DFT results

CoCuAl₂ (Fm3̄m); BEEF-vdW; density of electronic states g(E) within roughly 0.4 eV on either side of the Fermi level: 0.544 states/eV per atom
Sc3GeS2 (P-3m1); DFT (LDA); density of electronic states g(E) within roughly 0.4 eV on either side of the Fermi level: 0.452 states/eV per atom
α-yttrium dicarbide, O_C defect, 1/16 substitution; DFT-PBEsol; density of electronic states g(E) within roughly 0.4 eV on either side of the Fermi level: 0.260 states/eV per atom
Fe₃Co₄NiB₄ (Amm2); DFT-r2SCAN; density of electronic states g(E) within roughly 0.4 eV on either side of the Fermi level: 0.588 states/eV per atom; spin polarization around the Fermi energy: -56.11 %; largest single-site spin moment (m_max): 2.572 μ_B
Y2ScCu3 (P4/mmm), neutral Sc vacancy, 24-atom cell; r2SCAN+rVV10; density of electronic states g(E) within roughly 0.4 eV on either side of the Fermi level: 0.695 states/eV per atom
TaPd₂ (Immm), Bi_Ta defect, 1/9 substitution; DFT-r2SCAN; density of electronic states g(E) within roughly 0.4 eV on either side of the Fermi level: 0.580 states/eV per atom
Ga₂Al₂N₃P (R3m), Sc_Al defect (3-fold site), 1/8 substitution; HSE12s; density of electronic states g(E) within roughly 0.4 eV on either side of the Fermi level: 0.051 states/eV per atom
Ba₄SbS₂ (P2₁/m), Hᵢ⁰ defect, calculated in a cell of 28 atoms; HISS; density of electronic states g(E) within roughly 0.4 eV on either side of the Fermi level: 0.403 states/eV per atom
Zr₂Ir₂NiCuAl₂ (P4̄m2); HSEsol; density of electronic states g(E) within roughly 0.4 eV on either side of the Fermi level: 0.501 states/eV per atom
Ta₂CoAl₃ (R3̄m), Ti_Ta defect, 1/8 substitution; r2SCAN+SOC; density of electronic states g(E) within roughly 0.4 eV on either side of the Fermi level: 0.732 states/eV per atom
VRu2Si (P4/mmm), Ta substituting for V, 1 in 8; DFT-PBEsol; density of electronic states g(E) within roughly 0.4 eV on either side of the Fermi level: 0.952 states/eV per atom; spin polarization around the Fermi energy: 40.45 %; largest single-site spin moment (m_max): 0.814 μ_B
CaPt₃PdB (P6/mmm), Au_Pd defect, 1/6 substitution; DFT-PBEsol; density of electronic states g(E) within roughly 0.4 eV on either side of the Fermi level: 0.422 states/eV per atom
Sn₂S₃Te (P3m1), Br_S defect (site 3 of 6), 1/18 substitution; r2SCAN+D3(BJ)+SOC; density of electronic states g(E) within roughly 0.4 eV on either side of the Fermi level: 0.278 states/eV per atom
TaNb₃W₃Mo (R3m), Mo_Nb⁰ defect (next to 6 Nb and 2 W), calculated in a cell of 32 atoms; DFT-PBEsol; density of electronic states g(E) within roughly 0.4 eV on either side of the Fermi level: 0.645 states/eV per atom
LaAg₂Sn₂ (P4/nmm), In_Sn defect (4-fold site), doped with 12.5% indium; BEEF-vdW; density of electronic states g(E) within roughly 0.4 eV on either side of the Fermi level: 0.454 states/eV per atom
CuCr₂Te₄ (I4₁/amd), Fe_Cu defect, 1/4 substitution; DFT-HSE06 (remark: doubtful); density of electronic states g(E) within roughly 0.4 eV on either side of the Fermi level: 0.224 states/eV per atom; spin polarization around the Fermi energy: 23.03 %; net spin magnetic moment per cell: 26.16 μ_B
PdRuF6 (R-3), Fe substituting for Ru, 1 in 4; DFT-HSE06 (remark: doubtful: the cell isn't fully relaxed); density of electronic states g(E) within roughly 0.4 eV on either side of the Fermi level: 0.126 states/eV per atom; spin polarization around the Fermi energy: -99.11 %; net spin magnetic moment per cell: 10 μ_B; largest single-site spin moment (m_max): 4.251 μ_B
TaMnNi5Rh (Pmmm); DFT (LDA); density of electronic states g(E) within roughly 0.4 eV on either side of the Fermi level: 0.876 states/eV per atom; spin polarization around the Fermi energy: 22.46 %; largest single-site spin moment (m_max): 3.225 μ_B
LuRhSn (P31m); HSE03; density of electronic states g(E) within roughly 0.4 eV on either side of the Fermi level: 0.460 states/eV per atom
SrCu7O12 (Im-3), N substituting for O, 1 in 24; DFT-r2SCAN; density of electronic states g(E) within roughly 0.4 eV on either side of the Fermi level: 0.435 states/eV per atom
In₅AlN₂As₄ (P3m1), Sn_As defect (site 1 of 4), 1/12 substitution; r2SCAN+rVV10; density of electronic states g(E) within roughly 0.4 eV on either side of the Fermi level: 0.125 states/eV per atom
Mo₂Al₂B₇C (Fmm2), two solute atoms near each other; DFT-HSE06; density of electronic states g(E) within roughly 0.4 eV on either side of the Fermi level: 0.213 states/eV per atom
Nb₃AsTe₃ (P6₃/m); MGGAC; density of electronic states g(E) within roughly 0.4 eV on either side of the Fermi level: 0.407 states/eV per atom
Ba₂AgIn₇ (P4̄m2), V_In⁰ defect (site 3 of 5), calculated in a cell of 30 atoms; SOGGA; density of electronic states g(E) within roughly 0.4 eV on either side of the Fermi level: 0.412 states/eV per atom
LaY₄Al₅ (P4/mmm), V_Y⁰ defect (site 1 of 2), calculated in a cell of 40 atoms; DFT-r2SCAN; density of electronic states g(E) within roughly 0.4 eV on either side of the Fermi level: 0.524 states/eV per atom
nickel cobalt sulfide (NiCo₂S₄) (I4₁/amd), Ga_Ni defect, 1/4 substitution; r2SCAN+rVV10; density of electronic states g(E) within roughly 0.4 eV on either side of the Fermi level: 0.498 states/eV per atom
BaCuSi (P213), neutral Si-on-Cu antisite, 24-atom cell; DFT-PBEsol; density of electronic states g(E) within roughly 0.4 eV on either side of the Fermi level: 0.542 states/eV per atom
Hf4SnC2Bi (P-6m2); DFT-r2SCAN (remark: doubtful); density of electronic states g(E) within roughly 0.4 eV on either side of the Fermi level: 0.370 states/eV per atom
Mg₂AuAg (P4/mmm), Cd_Mg defect, 1/16 substitution; DFT-r2SCAN; density of electronic states g(E) within roughly 0.4 eV on either side of the Fermi level: 0.270 states/eV per atom
RuFeP₂ (Pmc2₁); DFT-PBEsol; density of electronic states g(E) within roughly 0.4 eV on either side of the Fermi level: 0.483 states/eV per atom; spin polarization around the Fermi energy: -10.60 %; largest single-site spin moment (m_max): 0.166 μ_B
CaAuAl (P4/nmm), Sn_Al defect, 1/8 substitution; DFT (LDA); density of electronic states g(E) within roughly 0.4 eV on either side of the Fermi level: 0.451 states/eV per atom
Pd₃In (P6₃/mmc); DFT-r2SCAN; density of electronic states g(E) within roughly 0.4 eV on either side of the Fermi level: 0.738 states/eV per atom